1. PdSe2 in Pa-3, -1.5% biaxial strain in the (110) plane: DFT-r2SCAN mean density of states in a window of roughly ±0.4 eV centred on EF 0.554 states/eV per atom, total energy per atom referenced to zero strain 3.162 meV per atom, average in-plane stress (σxx + σyy)/2 (tensile > 0) -1.605 GPa